DFT-HSE06 gives Pb3ZnS2Se2 in R3m a lowest ω_opt(Γ) (< 0 if imaginary) of -30.36 cm^-1.
MEAM (force field) gives Fe3Al in Fm-3m (+1.2% biaxial strain in the (111) plane) a lowest ω_opt(Γ) (< 0 if imaginary) of 222.3 cm^-1.
DFT-r2SCAN predicts that ordered Ba0.8Sr0.2O in I4/m (+3.38% shear strain between [110] and [001]) has a lowest ω_opt(Γ) (< 0 if imaginary) of 70.57 cm^-1, an average ε_∞ of 3.834 and a static refractive index n(0) averaged over directions of 1.958.
DFT-PBEsol predicts that zinc-blende Si0.5Ge0.5 (+1.2% biaxial strain in the (111) plane) has a lowest ω_opt(Γ) (< 0 if imaginary) of 396.9 cm^-1, an orientation-averaged phonon thermal conductivity at 300 K of 104.9 W/(m·K), a κ_lat ⊥ c at 300 K of 105.1 W/(m·K), a lattice thermal conductivity parallel to c (300 K) of 104.6 W/(m·K) and a direction-averaged lattice contribution to the thermal conductivity at 300 K with every element isotopically pure of 147.6 W/(m·K).
PET-MAD-S 1.6 (machine-learned potential) predicts that Cu2CdSiSeTe3 in Cm (-3% uniaxial strain along [100]) has a lowest ω_opt(Γ) (< 0 if imaginary) of 43.44 cm^-1.
DFT-PBEsol gives infinite-layer SrCuO2 in P4/mmm (+1.5% uniaxial strain along [100]) a lowest ω_opt(Γ) (< 0 if imaginary) of 145.9 cm^-1.
DFT-r2SCAN predicts that ordered Ga0.2Al0.8Sb in I-4 has a lowest ω_opt(Γ) (< 0 if imaginary) of 79.44 cm^-1, an orientation-averaged phonon thermal conductivity at 300 K of 40.06 W/(m·K), a κ_lat ⊥ c at 300 K of 39.86 W/(m·K), a lattice thermal conductivity parallel to c (300 K) of 40.46 W/(m·K) and a direction-averaged lattice contribution to the thermal conductivity at 300 K with every element isotopically pure of 40.98 W/(m·K).
DFT-PBEsol predicts that TlTeS in P1 (+0.75% biaxial strain in the (001) plane) has a lowest ω_opt(Γ) (< 0 if imaginary) of 31.85 cm^-1.
MACE-MPA-0 (machine-learned potential) predicts that NiAgSn in I4/mmm has a lowest ω_opt(Γ) (< 0 if imaginary) of 63.94 cm^-1.
DFT-PBEsol gives Be3MgSeTe3 in R3m (-2.4% uniaxial strain along [0001], other dimensions held) a lowest ω_opt(Γ) (< 0 if imaginary) of 31.70 cm^-1.
DFT-PBEsol predicts that Pt4AgTiCu4 in Pmmm (-1.5% biaxial strain in the (100) plane) has a lowest ω_opt(Γ) (< 0 if imaginary) of 45.98 cm^-1.
MACE-MPA-0 (machine-learned potential) predicts that ordered Sn0.1Ge0.3Si0.6 in R3m (+2.4% biaxial strain in the (0001) plane, other dimensions held) has a lowest ω_opt(Γ) (< 0 if imaginary) of 51.17 cm^-1.
SevenNet-0 (machine-learned potential) predicts that Lu7InO12 in Pm has a lowest ω_opt(Γ) (< 0 if imaginary) of -66.09 cm^-1.
PET-OMat-S (machine-learned potential) predicts that LaNiCuSi in P-6m2 has a lowest ω_opt(Γ) (< 0 if imaginary) of 53.53 cm^-1.
DFT-PBEsol gives Ni2Ga2Al in P-3m1 (-1% biaxial strain in the (0001) plane) a lowest ω_opt(Γ) (< 0 if imaginary) of 154.3 cm^-1.
DFT-HSE06 predicts that Na2InGaSe4 in I-4 (at 0.5 GPa) has a lowest ω_opt(Γ) (< 0 if imaginary) of 53.87 cm^-1.
DFT-PBEsol predicts that InGaAsP in P-4m2 (+1.5% uniaxial strain along [001], other dimensions held) has a lowest ω_opt(Γ) (< 0 if imaginary) of 49.09 cm^-1.
DFT-PBEsol gives Ti2NiAu in P4mm a lowest ω_opt(Γ) (< 0 if imaginary) of 129.6 cm^-1, an e-ph resistivity at 300 K (I ∥ ab) of 19.49 micro-ohm cm, a c-axis electron-phonon resistivity at 300 K of 31.59 micro-ohm cm, an EPC constant λ of 0.274 and an electronic mean free path ℓ at 300 K of 6.248 nm.
Experimentally, unstrained ZnTe (F-43m) has an electronic permittivity of 7.28 (300 K). Experimentally, unstrained ZnTe (zincblende, F-43m) has a refractive index of 2.8 (at 1030 nm). r2SCAN+D3(BJ)-ATM gives zinc-blende ZnTe (+4.5% shear strain between [001] and [110]) a lowest ω_opt(Γ) (< 0 if imaginary) of 176.2 cm^-1, an average ε_∞ of 7.859 and a static refractive index n(0) averaged over directions of 2.804.
DFT-r2SCAN predicts that chalcopyrite CuInSe2 in I-42d (+2.4% biaxial strain in the (110) plane) has a lowest ω_opt(Γ) (< 0 if imaginary) of 59.26 cm^-1.
DFT-r2SCAN gives BaCaTiSe4 in P4/nbm a lowest ω_opt(Γ) (< 0 if imaginary) of 39.95 cm^-1, an average ε_∞ of 4.345, a static refractive index n(0) averaged over directions of 2.084 and a birefringence Δn (n_e − n_o) of -0.090.
DFT (LDA) predicts that W2Rh in Fd-3m has a lowest ω_opt(Γ) (< 0 if imaginary) of 36.35 cm^-1.
DFT-r2SCAN gives NaLuO2 in P63/mmc (-2% uniaxial strain along [1-100]) a lowest ω_opt(Γ) (< 0 if imaginary) of 33.01 cm^-1, an average ε_∞ of 3.421 and a static refractive index n(0) averaged over directions of 1.850.
HISS predicts that InTe in Fm-3m (-3% uniaxial strain along [111], other dimensions held) has a lowest ω_opt(Γ) (< 0 if imaginary) of 83.11 cm^-1.